{"compound": "θ-phase CuAl2(101) slab with Al/Cu-terminated face carrying an adlayer of F atoms", "system": "in-plane cell area 1.41 nm²", "method": "rev-vdW-DF2", "remark": "the surface itself rearranges; at best metastable in rev-vdW-DF2; may be far too high, as forms that rebuild the surface were set aside", "work function (12.8 per nm²) [eV]": 5.85, "mean Bader charge per adsorbate (12.8 per nm²) [e]": -0.91}
{"compound": "PtAl2", "space_group": "Fm-3m", "system": "free-standing 1.46 nm thick (110) film, 7 atomic layers", "method": "r2SCAN meta-GGA", "remark": "this method missed its lab check on elements' work functions", "work function [eV]": 4.59}
{"compound": "Ni", "space_group": "Fm-3m, cubic", "system": "freestanding 1 nm (111) film, thickness of 5 atomic planes", "method": "GGA-PBEsol", "remark": "this method missed its lab check on elements' work functions", "work function [eV]": 5.21}
{"compound": "adlayer of CO on Al/Cu-terminated η2-CuAl(001) (axes b < c < a)", "system": "in-plane cell area 1.23 nm²", "method": "rev-vdW-DF2", "work function (8.1 per nm²) [eV]": 4.73, "mean Bader charge per adsorbate (8.1 per nm²) [e]": -0.36, "work function (9.7 per nm²) [eV]": 4.94, "mean Bader charge per adsorbate (9.7 per nm²) [e]": -0.41, "work function (12.2 per nm²) [eV]": 5.28, "mean Bader charge per adsorbate (12.2 per nm²) [e]": -0.39}
{"compound": "Nb(110) surface carrying 9.8 adsorbed iodine atoms per nm², with no termination before adsorption", "system": "surface area of 0.92 nm² per cell", "method": "RPBE//r2SCAN+rVV10", "remark": "a rebuilt layer, which a real surface needn't reach; r2SCAN+rVV10 missed its lab check on level shifts", "work function [eV]": 4.89, "change in work function from the unmodified surface [eV]": 0.50}
{"compound": "Si2 Zr1", "space_group": "Cmcm, orthorhombic", "system": "unsupported nanowire of diameter 0.84 nm with its axis along [001], made, 12 atoms per unit cell, composition Zr4Si8", "method": "r2SCAN meta-GGA", "remark": "this method missed its lab check on elements' work functions; magnetic here, unlike the bulk, perhaps spuriously", "work function [eV]": 3.97}
{"compound": "Si2 Ta1", "space_group": "P6_222, hexagonal", "system": "freestanding 0.78 nm (10-11) film, 20-atomic-layer slab with two Si-terminated surfaces, each cleaved 0.67 Å above the underlying Si layer", "method": "PBEsol on rescaled r2SCAN geometries", "remark": "this method missed its lab check on elements' work functions", "work function [eV]": 5.04}
{"compound": "Ir1 Si1", "space_group": "Pnma, orthorhombic", "system": "freestanding 3.14 nm (001) film, 40-atomic-layer slab, Si-terminated on both sides, unrelaxed spacing of 0.89 Å to the subsurface Ir layer", "method": "PBEsol on rescaled r2SCAN geometries", "remark": "this method missed its lab check on elements' work functions", "work function [eV]": 4.86}
{"compound": "Al", "space_group": "Fm-3m", "system": "free-standing 2.41 nm diameter [111] nanowire, 199 atoms per repeat", "method": "r2SCAN meta-GGA", "remark": "this method missed its lab check on elements' work functions", "work function [eV]": 4.11}
{"compound": "initially bare NiSi(010), in the setting Pnma, whose b is the shortest axis, after adsorbing 0.9 O per nm²", "system": "1.13 nm² cell", "method": "r2SCAN+rVV10", "remark": "a rebuilt layer, which a real surface needn't reach; the starting surface has a lower form", "work function [eV]": 4.98, "change in work function from the unmodified surface [eV]": 0.20}
{"compound": "Al1 Sc1", "space_group": "Pm-3m, cubic", "system": "unsupported nanowire of diameter 1 nm with its axis along [111], made, 24 atoms per unit cell, composition Al12Sc12", "method": "PBEsol on rescaled r2SCAN geometries", "remark": "this method missed its lab check on elements' work functions; partly reconstructed from the ideal cut", "work function [eV]": 3.57}
{"compound": "Al1 Os1", "space_group": "Pm-3m, cubic", "system": "unsupported nanowire of diameter 0.45 nm with its axis along [110], made, 5 atoms per unit cell, composition Al3Os2", "method": "r2SCAN meta-GGA", "remark": "this method missed its lab check on elements' work functions; partly reconstructed from the ideal cut; magnetic here, unlike the bulk, perhaps spuriously", "work function [eV]": 4.13}
{"compound": "initially bare Pd(111), after adsorbing 3.8 Br per nm²", "system": "0.79 nm² cell", "method": "rev-vdW-DF2//r2SCAN+rVV10", "remark": "its electronic state is in doubt; r2SCAN+rVV10 missed its lab check on level shifts; r2SCAN+rVV10's magnetism here may be an artefact", "work function [eV]": 5.33, "change in work function from the unmodified surface [eV]": -0.18}
{"compound": "N1 Ta2", "space_group": "P-3m1, trigonal", "system": "freestanding 1.96 nm (0001) film, 12-atomic-layer slab, Ta-terminated on both sides, unrelaxed spacing of 1.26 Å to the subsurface N layer", "method": "r2SCAN meta-GGA", "remark": "this method missed its lab check on elements' work functions", "work function [eV]": 4.86}
{"compound": "adlayer of OH on the Al-terminated (10-11) surface of Ni2Al3", "system": "in-plane cell area 1.21 nm²", "method": "rev-vdW-DF2", "remark": "the surface itself rearranges; at best metastable in rev-vdW-DF2", "work function (14.1 per nm²) [eV]": 3.17, "mean Bader charge per adsorbate (14.1 per nm²) [e]": -0.89, "work function (14.9 per nm²) [eV]": 3.55, "mean Bader charge per adsorbate (14.9 per nm²) [e]": -0.89, "work function (16.5 per nm²) [eV]": 3.26, "mean Bader charge per adsorbate (16.5 per nm²) [e]": -0.88}
{"compound": "initially bare ZrN(100), after replacing 2.4 N per nm² by O", "system": "0.84 nm² cell", "method": "RPBE//r2SCAN+rVV10", "work function [eV]": 2.16, "change in work function from the unmodified surface [eV]": 0.03}